DFT results

Compound, Space group, System, Theory, Remark, Result
hydroxylated m-ZrO2(-111) at a bridging OH coverage of 4.5 nm⁻², -, "surface O atom (bonded to H and Zr; accepting an H bond from O; 0.4 Å above the adsorbate-free surface's top heavy atom) beside intact adsorbed MeSO3H, 0.75 nm⁻² coverage", PBEsol ΔSCF on r2SCAN+rVV10 geometries, "its lab check passed, but had no case like this; at best metastable, as a reacted form is lower; a bond of the surface opens", "O 1s binding energy (referenced to the vacuum level of the adsorbate-free surface, calibrated to one measured line) 535.46 eV; binding energy offset of the oxygen 1s photoemission peak from the substrate's own peak 0.63 eV"
α-cristobalite SiO2(101) with 4.9 single silanols per nm², -, "O atom (in Cl2H2O2V; bonded to H and V; accepting an H bond from O; one of 2 alike) of the adsorbed product of the step O-VOCl2* + H2O → O-VCl2(OH)2* (earlier: VOCl3 binds at O-H and loses Cl as HCl), coverage 0.61 per nm²", r2SCAN+rVV10, the product may have lower forms, interatomic distance between bonded O and H atoms 0.97 Å; interatomic distance between bonded O and V atoms 1.82 Å; H···A hydrogen-bond length (accepted from O) 1.77 Å; vertical offset Δz from the highest non-H atom of the pre-adsorption surface 1.3 Å
"iPrOH adsorbed on fluorinated bixbyite In2O3(111), with 3.4 bridging F per nm²", -, "molecular adsorption, coverage 0.56 nm⁻²", HSE06-D3//r2SCAN+rVV10, not checked against measurements, "adsorption energy, negative when adsorption is favourable -1.45 eV"
non-crystalline In–Ga–Zn oxide with [In]:[Ga]:[Zn] = 5:1:3, -, "O atom (bonded to 1 In and 3 Zn; 3.84 Å from the defect) at an O vacancy holding one H (charge -1; as H on metal; the missing O was bonded to 3 In and 1 Zn; nearest metals In at 2.0 Å, In at 2.0 Å, Zn at 2.3 Å, In at 2.5 Å and In at 3.7 Å)", HSE06 on r2SCAN geometries, "such values missed their lab check; a learned potential made the glass; it may ionize in a larger cell; metals trap two of the electrons, and in HSE06 such forms are almost never as stable as charge +1", C_Q (e²qQ/h) of ¹⁷O -1.74 MHz
HCOOH* → CHOH* + O* on Ru(10-15) precovered with 0.6 cymene nm⁻², -, "1.69 nm² cell, cymene: p-cymene", rev-vdW-DF2, "this method missed its lab check on clean surfaces' barriers; the barrier may be far too high, as the path may not begin at the reactant's lowest pose; the search may have missed a lower arrangement of the layer", reverse activation energy relative to the separately adsorbed products 1.47 eV
"first transition state of silicon wet etching by OH⁻, modelled as aqueous cleavage of the Si-Si bond of the cluster Si(SiH3)(OH)2-SiH3", -, "1 further explicit water, etchant at 1 mol/L, associative path; at this point: Si-O forms and 2 H transfers", ωB97M-V/SMD//B3LYP-D4, -, Wiberg bond index of the Si–Si bond to the leaving group 0.91; q_IAO(central Si) 1.10 e; intrinsic atomic orbital (IAO) charge of the departing silicon 0.30 e; WBI of the forming Si–O bond 0.10
Ga_Hf point defect close to the interface of amorphous HfO2 on amorphous InGa3Zn2O8, -, "6.1 Å into the amorphous HfO2 from interface 1, at a site bonded to 7 O, Fermi level at the VBM of amorphous InGa3Zn2O8, against α-Ga and hcp Hf", HSE06 hybrid DFT, one site in one model; includes a wider rearrangement of the stack; a hybrid's energy for a metal is a doubtful reference; not checked against measurements, E_form(q = +2) 4.12 eV; E_form(q = +1) 5.57 eV
"Te-doped In2O3 (Ia-3, 9.5×10²⁰ cm⁻³, 3.12% of In sites substituted)", -, "dopants: neutral and periodic, site neighbors: 6 O, lattice: undoped r2SCAN, site symmetry: 3, SOC: off", r2SCAN meta-GGA, "the same calculation in HSE06 missed its lab check; another form is close in energy, and other methods may prefer it", Fermi energy referenced to the VBM 2.975 eV; blue shift of the absorption edge 1.342 eV; optical m* for n-type carriers 0.432 m_0; unscreened plasma energy ħω_p 1.75 eV
amorphous In-Ga oxide (In:Ga = 1:2), -, "O atom (of a hydroxyl; neighbours Ga at 1.86 Å (which has 5 O), In at 2.28 Å (5 O); H at 0.973 Å; 0.97 Å from the defect) at interstitial H (charge +1; as a hydroxyl; nearest metals Ga at 2.5 Å, In at 2.9 Å, In at 2.9 Å, Ga at 3.0 Å and Ga at 3.2 Å), 1 eV broadening, energy scale calibrated to ZnO's measured peak", r2SCAN with half a core hole, such values missed their lab check; a learned potential made the glass; the structure isn't a minimum in HSE06, "E_onset (O K-edge, σ = 0.25 Mb) 534.06 eV; centroid energy of the O K-edge absorption spectrum between 528 and 548 eV 539.95 eV; O K-edge XAS peak position (1st of 2 peaks) 535.3 eV; energy of the 2nd of 2 peaks in the O K-edge XANES 538.1 eV"
pristine rhodium (111) substrate, -, "adsorbed product of the step AlMe3 → AlMe2* + Me*, 1.01 nm⁻² coverage", r2SCAN on r2SCAN+rVV10 geometries, the product may have lower forms, Φ_(surface+adsorbate) 4.48 eV
ordered Hf0.5Zr0.5O2, Pc, "gallium-tantalum pair (GaHf–TaHf), polar orthorhombic phase, Hf and Zr in alternate (001) planes, charge +1, spin 1/2, about C1 symmetry, nucleus: Zr with 7 O at 2.01 to 2.35 Å, 2.35 Å from the atom with the most spin", HSE06 hybrid DFT, "a lower, rearranged state exists; the isotropic part lacks core polarization", ⁹¹Zr anisotropic hyperfine coupling constant b (A∥ = a + 2b) -0.39 MHz
the product complex of the gas-phase ligand exchange RuCl4 + Al(C2H5)3 → Ru(C2H5)Cl3 + Al(C2H5)2Cl, -, singlet, ωB97M-V//ωB97X-D3(BJ), not checked against measurements; a ground state's spin is unsure, relative enthalpy at 298 K (vs. separated reactants) -271.9 kJ/mol